Computed values

With r2SCAN, we obtain for Ba2AgAu2 (P4/mbm) a DOS at E_F with SOC of 0.53 per eV per atom.

With r2SCAN, we obtain for FeIr2 (Cmcm) a DOS at E_F with SOC of 0.83 per eV per atom and a spin-orbit-corrected cohesive energy E_coh of 5.85 eV per atom.

With r2SCAN, we obtain for Au3Pt (I4/mmm) a DOS at E_F with SOC of 0.31 per eV per atom.

With r2SCAN+rVV10, we obtain for SnTeSe (Pnma) a DOS at E_F with SOC of 0.14 per eV per atom.

Calculations on Sn4In3MgBa2 (P-4m2) with r2SCAN yield a DOS at E_F with SOC of 0.29 per eV per atom.

Calculations on LaPt2Si3 (I4/mmm) with r2SCAN yield a DOS at E_F with SOC of 0.59 per eV per atom and a spin-orbit-corrected cohesive energy E_coh of 5.58 eV per atom.

With r2SCAN, we obtain for Os2GdPrP2O2 (P4mm) a DOS at E_F with SOC of 0.21 per eV per atom.

With r2SCAN, we obtain for Ir2SmGe2 (P4/nmm) a DOS at E_F with SOC of 0.48 per eV per atom.

With r2SCAN+rVV10, we obtain for AlBiS (C2/m) a DOS at E_F with SOC of 0.09 per eV per atom.

Calculations on Au2CaBa2 (P4/mbm) with r2SCAN yield a DOS at E_F with SOC of 0.78 per eV per atom.

With r2SCAN, we obtain for Ga4Cu2Hf3 (C2/m) a DOS at E_F with SOC of 0.38 per eV per atom.

With r2SCAN+rVV10, we obtain for AlBa5I5 (C2/m) a DOS at E_F with SOC of 0.27 per eV per atom.

With r2SCAN, we obtain for Cr30U2P19 (P-6) a DOS at E_F with SOC of 0.56 per eV per atom.

Calculations on Ga5AuCa6 (Cmmm) with r2SCAN yield a DOS at E_F with SOC of 0.49 per eV per atom.

Calculations on Bi2Sr6AsS (P2_1/c) with r2SCAN+rVV10 yield a DOS at E_F with SOC of 0.29 per eV per atom.

With r2SCAN+U+rVV10, we obtain for LiMn5I12 (C2/m) a DOS at E_F with SOC of 0.42 per eV per atom.

Calculations on Zn6AuRh (Fmmm) with r2SCAN yield a DOS at E_F with SOC of 0.33 per eV per atom.

Calculations on BaAu3P (Cmcm) with r2SCAN yield a DOS at E_F with SOC of 0.40 per eV per atom.

With r2SCAN, we obtain for PtIr3Sc4 (R-3m) a DOS at E_F with SOC of 0.57 per eV per atom and a spin-orbit-corrected cohesive energy E_coh of 6.16 eV per atom.

With r2SCAN, we obtain for Sn2AgPtSr2 (Pmc2_1) a DOS at E_F with SOC of 0.48 per eV per atom.

Calculations on PuU3Tl3Te8 (R-3m) with r2SCAN+rVV10 yield a DOS at E_F with SOC of 0.26 per eV per atom.

With r2SCAN+rVV10, we obtain for IrLa4Te2Se (P2/m) a DOS at E_F with SOC of 0.66 per eV per atom.

With r2SCAN, we obtain for SnPd4Ba2Sb3 (P-4m2) a DOS at E_F with SOC of 0.50 per eV per atom.

Calculations on PtNb2Se4S2 (C2/m) with r2SCAN+rVV10 yield a DOS at E_F with SOC of 0.15 per eV per atom.